Computed values

According to r²SCAN+rVV10, rubidium selenide (Rb2Se2) (space group No. 189) has a B/G ratio of 2.20, a speed of sound (longitudinal) of 2.75 km s⁻¹, a sound velocity vT (shear mode) of 1.46 km s⁻¹, a Debye sound velocity vD of 1.64 km s⁻¹, a Debye temp. of 145 K and a κph,min of 0.28 W m-1 K-1.

According to r²SCAN+rVV10, double perovskite cesium sodium scandium chloride has an electron effective mass for density of states calculations of 14 m_0, a Nc at 300 K of 1.3e+21 cm^-3, a splitting between the lowest and second-lowest conduction bands of 0.00 eV, a hole mass of 2.3 m_0, a hole DOS mass mdh of 8.6 m_0 and a valence band effective density of states Nv at 300 K of 6.3e+20 cm^-3.